First-principles data

- Bi2O2Te [I4/mmm], Ta substituting for Bi, 1 in 10: r2SCAN-L (remark: doubtful: it includes the strain energy of another functional's geometry) energy of substitution -0.8 eV
- Co$_2$Zr$_3$Ge$_4$ [C2/m, monoclinic]: DFT-r2SCAN electronic density of states near the Fermi level (within about 0.4 eV) 0.580 states/eV per atom
- SrCa$_2$TeO$_6$ [R-3, rhombohedral]: r2SCAN+D3(BJ) calculated largest eigenvalue gap in the neighborhood of the Fermi level 4.211 eV, calculated energy of the lowest unoccupied state relative to the highest occupied state 4.211 eV
- delta-WC: r2SCAN+rVV10 electronic density of states near the Fermi level (within about 0.4 eV) 0.147 states/eV per atom
- Rb$_2$AgCuBr$_4$Cl$_2$ [I4/mmm, tetragonal], neutral Cu antisite on the Ag site (Cu$_{\mathrm{Ag}}$), 40-atom host supercell, chemical potentials taken from the elemental phases: DFT-PBEsol formation enthalpy -0.2 eV
- Ta$_3$Ge$_2$ [P4/mbm, tetragonal], (100) surface plane, 6.8 Å thick: DFT-r2SCAN average nearest-neighbor distance 2.619 Å, extent of the slab's atomic coordinates along the surface normal 5.528 Å, shortest nearest-neighbor distance 2.588 Å
- FeSi2 [Cmce], Ir substituting for Si (site 2 of 2), 1 in 16: BEEF-vdW (remark: doubtful: it includes the strain energy of another functional's geometry) energy of substitution 1.9 eV
- V$_2$ZnN [R-3m, rhombohedral], neutral Zn vacancy (Vac$_{\mathrm{Zn}}$), 28-atom host supercell, chemical potentials taken from the elemental phases: PET-OMat-S (machine-learned potential) formation enthalpy 1.9 eV
- Mg$_5$Zn$_2$In [Fmmm, orthorhombic], neutral interstitial O atom (O$_{\mathrm{i}}$), supercell size: 32 atoms: DFT (LDA) electronic density of states near the Fermi level (within about 0.4 eV) 0.359 states/eV per atom
- MgIrZn [C2/m], neutral Zn-on-Mg antisite, 36-atom cell, from the pure elements: DFT-HSE06 (remark: doubtful: it includes the strain energy of another functional's geometry) formation enthalpy 0.7 eV
- Gd$_2$Ge$_2$O$_7$ [C2/m, monoclinic]: DFT-PBEsol (remark: doubtful) average electron effective mass 1.63 m_0
- WMoRu$_5$Co [Amm2, orthorhombic], neutral Ru vacancy (V$_{\mathrm{Ru}}$) (site 1 of 3), supercell size: 32 atoms: DFT-PBEsol electronic density of states near the Fermi level (within about 0.4 eV) 0.962 states/eV per atom
- KTlCl$_4$ [I4$_1$/a, tetragonal], (001) surface plane, 15.1 Å thick: mBEEF ionization potential 8.3 eV
- ZnTiN$_2$ [Pna2$_1$, orthorhombic], vanadium on the Ti site, 1 in every 8 substituted: r2SCAN+D3(BJ)-ATM net μ$_{spin}$ per cell 1 μB, largest local spin magnetic moment μ$_{spin}$ 0.745 μB
- Cs$_2$AlF$_5$ [P4/mmm, tetragonal]: HSE06+BSE exciton binding energy (lowest direct state) 1.525 eV, E$_{opt}$ (first bright exciton) 6.509 eV, n$_{BSE}$(589 nm) 1.462
- CaPd$_4$Ge$_2$ [P4$_2$/mnm, tetragonal]: DFT-r2SCAN electronic density of states near the Fermi level (within about 0.4 eV) 0.437 states/eV per atom
- In$_3$Ga$_2$AlSb$_6$ [Pm, monoclinic], As on the Sb site (As$_{\mathrm{Sb}}$) (next to 1 Ga and 3 In), 1 in every 12 substituted: DFT-HSE06 calculated largest eigenvalue gap in the neighborhood of the Fermi level 0.498 eV, calculated energy of the lowest unoccupied state relative to the highest occupied state 0.498 eV
- CoPt6Sn [P4/mmm], neutral Co-on-Sn antisite, 32-atom cell: DFT-PBEsol (remark: doubtful) net μ$_{spin}$ per cell 3.149 μB
- Zn$_2$CdBeS$_2$Te$_2$ [Pm, monoclinic]: DFT-r2SCAN calculated band gap E$_g$ 1.2 eV
- CrI$_3$, two-dimensional crystal: DFT-r2SCAN unit-cell edge length a 6.975 Å, vertical height h between the lowest and highest atoms 3.133 Å
- Mn$_2$Ga$_3$ [P4/m, tetragonal]: DFT-r2SCAN unit-cell edge length a 6.094 Å, unit-cell parameter c 3.843 Å, crystal density 7.424 g/cm³, average nearest-neighbor distance 2.611 Å, shortest nearest-neighbor distance 2.605 Å
- Cd3Hg3S5Te [P3m1], neutral Te interstitial, 36-atom cell, from the pure elements: DFT-r2SCAN formation enthalpy 1.5 eV
- Ti$_3$In [Fm-3m, cubic]: BEEF-vdW electronic density of states near the Fermi level (within about 0.4 eV) 1.299 states/eV per atom, degree of spin polarisation around E$_F$ -12.34 %, largest local spin magnetic moment μ$_{spin}$ 1.075 μB
- Hf3TaS4Se4 [Cm]: SCAN+rVV10 electronic density of states near the Fermi level (within about 0.4 eV) 0.265 states/eV per atom
- SrCo$_2$N$_2$ [I4/mcm, tetragonal], (100) surface plane, 12.0 Å thick: HISS+SOC (remark: doubtful: it includes the strain energy of another functional's geometry) surface energy γ 1.6 J m-2
- Au3Ag4 [C2/m], (001) surface, 12.5 Å film: DFT-PBEsol workfunction 4.6 eV
- LaRhPdSbAs [P4/nmm, tetragonal], (100) surface plane, 13.4 Å thick: DFT-HSE06 workfunction 4.2 eV
- W$_2$NiB$_2$ [Immm, orthorhombic], (010) surface plane, 6.8 Å thick: DFT-r2SCAN average nearest-neighbor distance 2.049 Å, extent of the slab's atomic coordinates along the surface normal 5.981 Å, shortest nearest-neighbor distance 1.737 Å
- ZrPt$_4$S$_5$Se$_5$ [Cm, monoclinic], two-dimensional crystal, 2-layer: rVV10 (remark: doubtful) electron affinity 5.2 eV
- K$_2$TeBr$_4$I$_2$ [C2/m, monoclinic], (001) surface plane, 12.9 Å thick: GAM electron affinity 3.8 eV
- Mg$_2$Ta$_2$O$_7$ [P-1, triclinic]: DFT-PBEsol minimum optical phonon frequency ω$_{min}$ at the Γ point (imaginary modes negative) 101.4 cm-1, mean electronic dielectric constant ε$_∞$ 3.981, direction-averaged n(0) 1.995
- SnGe$_6$S$_3$Te$_4$ [Cm, monoclinic]: DFT-HSE06 calculated largest eigenvalue gap in the neighborhood of the Fermi level 0.464 eV, calculated energy of the lowest unoccupied state relative to the highest occupied state 0.464 eV